Cu$_4$PdY in R3m, No. 160 by hybrid DFT (HSE06) -> theoretical band gap 0.00 eV